First-principles data

Q: What does r2SCAN give for substitutional B on the O site (B_O) in sinoite (Si₂ON₂)?
A: The Bader charge on B for defect charge state q = -3 is -2.78 e.

Task: estimate the r2SCAN result for substitutional B on the Ga site (B_Ga) in cubic AlGa₇As₈ (space group #216) (ordered-alloy cell, site 4a, As coordination number 4, mean interatomic distance to these As atoms 2.46 Å).
Answer: Bader charge on B for defect charge state q = 0 0.25 e

Task: estimate the r2SCAN result for substitutional B on the Sb site (B_Sb) in cubic Al₈SbAs₇ (space group #216) (ordered phase of the alloy).
Answer: Bader charge on B for defect charge state q = -1 -2.78 e and Bader charge on B for defect charge state q = -2 -3.05 e